In experiments on AlP (cubic, F-43m), the thermal conductivity is 92 W/(m K). In experiments on AlP (zincblende, F-43m), the thermal conductivity is 0.9 W/(cm K), or 90 W/(m K). DFT (r2SCAN) gives aluminium phosphide (space group #136) a frequency of the lowest Γ-point optical mode (negative values denote imaginary frequencies) of 50.63 1/cm, a direction-averaged lattice contribution to the thermal conductivity at 300 K of 53.37 W/m·K, a phonon thermal conductivity κph in the plane normal to c at 300 K of 45.72 W/m·K, a c-axis lattice thermal conductivity at 300 K of 68.67 W/m·K and a Tr(κL)/3 at 300 K with zero isotopic mass variance of 53.37 W/m·K.

PET-MAD-S 1.6 (machine-learned potential) predicts that zinc telluride (space group #181) (+2.25% [0001] uniaxial strain, lateral dimensions fixed) has a frequency of the lowest Γ-point optical mode (negative values denote imaginary frequencies) of 52.83 1/cm.

r²SCAN+rVV10 predicts that h-boron nitride (under uniaxial strain of +1.5% in the [1-100] direction) has a frequency of the lowest Γ-point optical mode (negative values denote imaginary frequencies) of 51.39 1/cm.

SevenNet-l3i5 (machine-learned potential) predicts that silver(I) nitrate (space group #167) has a frequency of the lowest Γ-point optical mode (negative values denote imaginary frequencies) of -36.74 1/cm.

DFT (r2SCAN) gives Cu2ZnSiS2Te2 (space group C2) (+1.5% biaxial strain in the (001) plane) a frequency of the lowest Γ-point optical mode (negative values denote imaginary frequencies) of 68.95 1/cm.

DFT (PBEsol) gives RaSrF2 (space group R-3m) a frequency of the lowest Γ-point optical mode (negative values denote imaginary frequencies) of 66.72 1/cm.

HSEsol gives AgInSn2 (space group P4/mmm) a frequency of the lowest Γ-point optical mode (negative values denote imaginary frequencies) of 33.76 1/cm.

DFT (PBEsol) predicts that B2NP (space group #26) (under biaxial strain of +3.6% in the (001) plane) has a frequency of the lowest Γ-point optical mode (negative values denote imaginary frequencies) of 240.5 1/cm, a direction-averaged lattice contribution to the thermal conductivity at 300 K of 48.46 W/m·K and a Tr(κL)/3 at 300 K with zero isotopic mass variance of 50.53 W/m·K.